## BaScSiF (P4/nmm, tetragonal)
PBEsol results
remark: doubtful
directionally averaged hole effective mass (harmonic mean): 0.976 m0

## Ti5Pt3 (P4/mmm, tetragonal)
HSE06 results
remark: doubtful: it includes the strain energy of another functional's geometry
E_form: -0.79 eV per atom

## ordered Zn0.5Cd0.5Se0.25Te0.75 (Amm2, orthorhombic)
PET-MAD-S 1.6 (machine-learned potential) results
lowest ω_opt(Γ) (< 0 if imaginary): 33.46 cm^-1

## BaMg2AgGe (I4mm, tetragonal)
BEEF-vdW results
remark: doubtful: it includes the strain energy of another functional's geometry
E_form: -0.37 eV per atom

## Li9NSe3 (Pm-3m)
HSE06 results
volume per atom: 14.1 Å^3/atom

## ScAlRu2 (Fm-3m)
LDA results
DOS within ~0.4 eV of EF: 0.893 states/eV per atom
Voigt–Reuss–Hill shear modulus: 78.47 GPa
polycrystalline Young's modulus (Hill): 207.7 GPa
Γ-point frequency of the computational cell's topmost phonon branch: 313.8 cm^-1
mixing enthalpy with respect to Pm-3m ScRu and Pm-3m AlRu: 26.31 meV per atom
Voigt-Reuss-Hill Poisson ratio ν_VRH: 0.323

## Co7Ga (Fm-3m, cubic)
PET-OMat-S (machine-learned potential) results
bulk modulus B0: 167 GPa

## La3Sn2Ga (P-3m1, trigonal)
HSE06 results
DOS within ~0.2 eV of EF: 0.597 states/eV per atom

## CsGaS2 (R-3m, rhombohedral)
HSE06 results
theoretical energy gap: 2.45 eV

## HfTeH2 (R3m)
PBEsol results
volume per atom: 13.5 Å^3/atom

## Ti2NiGa (P4/mmm)
HSE06 results
remark: without LO-TO splitting
highest optical phonon frequency at Γ: 230 cm^-1

## MgSc2Se4 (I-42m, tetragonal)
MACE-MPA-0+D3(BJ) (machine-learned potential) results
lowest ω_opt(Γ) (< 0 if imaginary): 75.17 cm^-1

## PbZn3Te4 (R3m, rhombohedral)
HSE06 results
remark: without LO-TO splitting
highest optical phonon frequency at Γ: 178 cm^-1

## β-cristobalite-type GeO2 (I-42d, tetragonal), +1.2% uniaxial strain along [001]
r2SCAN-L results
ΔE vs. the undeformed cell: 0.117 meV per atom
σ (uniaxial, tension positive): 0.308 GPa

## In4PAs2Sb (Pmm2)
PET-MAD-S 1.6 (machine-learned potential) results
remark: without LO-TO splitting
highest optical phonon frequency at Γ: 301 cm^-1

## Hf2Pd3Ag (P4mm, tetragonal)
r2SCAN results
E_form: -0.67 eV per atom

## La2O2ClI (P4mm)
HISS+SOC results
theoretical energy gap: 5.00 eV

## HgGa2Se2 (R-3m, rhombohedral)
mBEEF results
remark: doubtful
directionally averaged hole effective mass (harmonic mean): 1.049 m0

## Rh3Ru (Pm-3m)
HISS results
volume per atom: 13.3 Å^3/atom

## SnSiGe3O9 (C2)
HISS results
remark: doubtful: the cell and its end members may not have kept one structure
mixing enthalpy with respect to C2 SnGe4O9 and C2 SnSi4O9: 25.88 meV per atom

## RhAu (I4_1/amd, tetragonal)
HISS results
DOS within ~0.2 eV of EF: 0.341 states/eV per atom
spin polarisation near the Fermi level: -38.55 %
maximum local spin moment: 1.407 Bohr magnetons

## Hf2PtNiGe2 (R3m)
r2SCAN results
remark: without LO-TO splitting
highest optical phonon frequency at Γ: 245 cm^-1

## Lu2PdAg (P4/mmm)
PBEsol results
remark: without LO-TO splitting
highest optical phonon frequency at Γ: 128 cm^-1

## Sr2InSbO6 (C2/m, monoclinic)
optB88-vdW results
conduction-band effective mass: 0.37 m0